* Al3WSc2 (Cmcm): DFT-r2SCAN B0 119 GPa
* NiCoTa2Ge2 (Pmn2_1): DFT-r2SCAN B0 216 GPa
* ZrCe2O6 (P2_1/m): DFT-r2SCAN B0 169 GPa
* CrMgO4 (Pnma): DFT-r2SCAN B0 34 GPa
* CuMg4Zn12Be2AlTe20 (P1): DFT-r2SCAN B0 48 GPa
* Ni3Si2 (Pnma): DFT-r2SCAN B0 200 GPa
* Y3NdS6 (P2_1/m): r2SCAN+rVV10 B0 87 GPa
* Ag3Cu4O8 (P-1): DFT-r2SCAN B0 70 GPa